Calculated properties

crystal	symmetry	case	functional	remark	result
LaAgC	P4/nmm	fixed LaAgO cell	DFT (PBEsol)	-	average DOS within approximately ±0.2 eV of the Fermi level 0.478 states/eV per atom
UCuGa	P6_3/mmc	-	HSE06 hybrid DFT	-	average DOS within approximately ±0.2 eV of the Fermi level 0.451 states/eV per atom; spin polarisation near the Fermi level 9.10 %; largest on-site spin moment 2.166 μ_B
Mg2SeS	P-4m2	-2% [100] uniaxial strain	DFT-LDA	-	atomic volume 23.8 Å^3/atom
SrMnWO6	P312	-	vdW-DF-C09	doubtful: it includes the strain energy of another functional's geometry	formation energy from the elements -2.56 eV/atom
RbKBa2P2	P-4m2	-	DFT (PBEsol)	-	compression modulus 25 GPa
Ca2Ir4InGe3	P-4m2	-3.6% uniaxial strain along [001], other dimensions held	r2SCAN meta-GGA	doubtful	average DOS within approximately ±0.2 eV of the Fermi level 0.406 states/eV per atom; total energy per atom referenced to zero strain 15.98 meV atom⁻¹
FeRh4AuGa2	P4/mmm	-	r2SCAN meta-GGA	-	average DOS within approximately ±0.2 eV of the Fermi level 0.571 states/eV per atom; spin polarisation near the Fermi level -23.77 %; largest on-site spin moment 3.381 μ_B; μ_orb of the most magnetic element 0.056 μ_B
Co3Ge2Se2	R-3m	fixed Co3Ge2S2 cell	rSCAN	-	average DOS within approximately ±0.2 eV of the Fermi level 0.634 states/eV per atom
InGa3SbAs3	P3m1	-	M06	-	calculated min. direct gap 0.651 eV
IrPb	Cmcm	-	MN15-L	-	spectral reflectance at 589 nm 59.02 %; refractive index at 589 nm 2.659; k at 589 nm 3.545; refractive index at 193 nm 1.232; k at 193 nm 2.146
YGaI2Cl2	P-1	-	vdW-DF	doubtful	electron effective mass 1.35 m_e
D019 Fe3Ga	-	-1% [0001] uniaxial strain	DFT (PBEsol)	-	net spin moment 1.57 μB per atom
Ti3Cr2C2N3	I4mm	-	HSE06 hybrid DFT	-	net spin moment 0.52 μB per atom
orthorhombic SrMoO3	-	sheared by +6.75% between the [100] and [001] axes	PBEsol+DMFT	-	largest paramagnetic-state d-shell local moment at long times 0.590 μ_B; max. d-shell μ_inst 1.785 μ_B; quasiparticle mass enhancement 1.615
Pb3Sn3S4Se2	P3m1	-3% [11-20] uniaxial strain	HSE06 hybrid DFT	-	tension-positive uniaxial stress -1.613 GPa
In2Cu3SnSb3	Cm	+1.5% uniaxial strain along [010]	r2SCAN meta-GGA	-	length of lattice vector a 14.68 Å; b 4.545 Å; cell parameter along the c axis 6.495 Å; ρ_calc 7.448 g/cc; average distance from each atom to its closest neighbor 2.734 Å; min. Cu–1NN distance 2.707 Å